According to r2SCAN+rVV10, C4H10O3S in P21/c, no. 14 has a distance to the next valence band of 0.00 eV.
According to r2SCAN, Pa(SO4)2F in P-3m1, no. 164 has a distance to the next valence band of 0.01 eV.
According to r2SCAN+rVV10, HfP2O6F2 in P-3m1, no. 164 has a distance to the next valence band of 0.34 eV.
At the r2SCAN+rVV10 level, Te2Br in Cm, no. 8 shows a distance to the next valence band of 0.31 eV.